HSE06 gives Rb$_{2}$HfTeS$_{2}$ in Cmcm, No. 63 a calculated energy band gap of 2.19 eV.

r2SCAN predicts that Mn6GaAl in P4/mmm has a number of electrons in occupied 3d states per Mn atom of 5.7, a DOS-weighted average of E − E$_{F}$ over occupied Mn 3d states of -2.90 eV, a number of electrons in occupied 4s states per Ga atom of 1.4, a DOS-weighted average of E − E$_{F}$ over occupied Ga 4s states of -7.13 eV, a number of electrons in occupied 4p states per Ga atom of 2.9 and a DOS-weighted average of E − E$_{F}$ over occupied Ga 4p states of -3.42 eV.

r2SCAN gives Ba2HIO6 in Cm a number of electrons in occupied 2p states per O atom of 5.1 and a VBM-referenced center of mass of the occupied O 2p partial DOS of -1.99 eV.

r2SCAN predicts that Sr2Sc2O5 in P4/mmm has a ΔE$_{f}$ of -3.41 eV per atom.